compound & method & remark & result \\
\hline
SrTiO3–BiSc0.75Al0.25O3 heterointerface, pseudomorphic on SrTiO3(001) & a dielectric-dependent hybrid + spin-orbit coupling & this method failed a lab check: barrier for electrons & conduction-band offset (BiSc0.75Al0.25O3 minus SrTiO3) 0.686 eV \\
SrSnO3/KTa0.25Nb0.75O3 on KTa0.25Nb0.75O3(001) & a dielectric-dependent hybrid + spin-orbit coupling & this method failed a lab check: barrier for electrons & conduction-band offset (KTa0.25Nb0.75O3 minus SrSnO3) -0.869 eV \\
Al0.1875In0.8125P–Ga0.625In0.375As heterointerface, pseudomorphic on GaAs(001) & HSE06 + spin-orbit coupling & - & conduction-band offset (Ga0.625In0.375As minus Al0.1875In0.8125P) -0.436 eV; valence-band offset (Al0.1875In0.8125P minus Ga0.625In0.375As) -0.615 eV; theoretical bandgap of Al0.1875In0.8125P 1.874 eV; theoretical bandgap of Ga0.625In0.375As 0.823 eV \\
Ga0.125Al0.875Sb–InAs heterointerface, pseudomorphic on InAs(001) & HSE06 + spin-orbit coupling & - & conduction-band offset (InAs minus Ga0.125Al0.875Sb) -1.337 eV; valence-band offset (Ga0.125Al0.875Sb minus InAs) 0.279 eV; theoretical bandgap of Ga0.125Al0.875Sb 1.358 eV; theoretical bandgap of InAs 0.300 eV \\
MgSe/Zn0.875Cd0.125S0.25Te0.75 on InP(001) & HSE06 + spin-orbit coupling & - & conduction-band offset (Zn0.875Cd0.125S0.25Te0.75 minus MgSe) -0.074 eV; valence-band offset (MgSe minus Zn0.875Cd0.125S0.25Te0.75) -1.729 eV; theoretical bandgap of MgSe 3.524 eV; theoretical bandgap of Zn0.875Cd0.125S0.25Te0.75 1.721 eV \\
GaSb0.75As0.25–Al0.875In0.125Sb heterointerface, pseudomorphic on InAs(110) & HSE06 + spin-orbit coupling & - & conduction-band offset (Al0.875In0.125Sb minus GaSb0.75As0.25) 0.655 eV; valence-band offset (GaSb0.75As0.25 minus Al0.875In0.125Sb) 0.195 eV; theoretical bandgap of GaSb0.75As0.25 0.314 eV; theoretical bandgap of Al0.875In0.125Sb 1.164 eV \\
GaP0.6875As0.3125–Ga0.0625Al0.9375P heterointerface, pseudomorphic on AlP(001) & HSE06 + spin-orbit coupling & - & conduction-band offset (Ga0.0625Al0.9375P minus GaP0.6875As0.3125) -0.566 eV; valence-band offset (GaP0.6875As0.3125 minus Ga0.0625Al0.9375P) 0.815 eV; theoretical bandgap of GaP0.6875As0.3125 1.997 eV; theoretical bandgap of Ga0.0625Al0.9375P 2.246 eV \\
β-Ga2O3/β-Al1.25In0.25Ga0.5O3 on β-Al1.25In0.25Ga0.5O3(010) & a dielectric-dependent hybrid + spin-orbit coupling & - & conduction-band offset (β-Al1.25In0.25Ga0.5O3 minus β-Ga2O3) 0.747 eV; theoretical bandgap of β-Ga2O3 5.152 eV; theoretical bandgap of β-Al1.25In0.25Ga0.5O3 6.031 eV \\
MgSe0.625S0.375–ZnTe heterointerface, pseudomorphic on InP(001) & HSE06 + spin-orbit coupling & - & conduction-band offset (ZnTe minus MgSe0.625S0.375) 0.395 eV; valence-band offset (MgSe0.625S0.375 minus ZnTe) -2.060 eV; theoretical bandgap of MgSe0.625S0.375 3.686 eV; theoretical bandgap of ZnTe 2.021 eV \\
Si0.3125Ge0.6875/Ge on Si0.5Ge0.5(001) & HSE06 + spin-orbit coupling & - & conduction-band offset (Ge minus Si0.3125Ge0.6875) 0.116 eV; valence-band offset (Si0.3125Ge0.6875 minus Ge) -0.327 eV; theoretical bandgap of Si0.3125Ge0.6875 0.892 eV; theoretical bandgap of Ge 0.681 eV \\
AlAs–Al0.375In0.625P heterointerface, pseudomorphic on GaAs(001) & HSE06 + spin-orbit coupling & - & conduction-band offset (Al0.375In0.625P minus AlAs) 0.132 eV; valence-band offset (AlAs minus Al0.375In0.625P) 0.082 eV; theoretical bandgap of AlAs 1.971 eV; theoretical bandgap of Al0.375In0.625P 2.185 eV \\
In0.1875Ga0.8125As0.5Sb0.5–Al0.875Ga0.125As0.5Sb0.5 heterointerface, pseudomorphic on InP(110) & HSE06 + spin-orbit coupling & - & conduction-band offset (Al0.875Ga0.125As0.5Sb0.5 minus In0.1875Ga0.8125As0.5Sb0.5) 0.441 eV; valence-band offset (In0.1875Ga0.8125As0.5Sb0.5 minus Al0.875Ga0.125As0.5Sb0.5) 0.469 eV; theoretical bandgap of In0.1875Ga0.8125As0.5Sb0.5 0.609 eV; theoretical bandgap of Al0.875Ga0.125As0.5Sb0.5 1.520 eV \\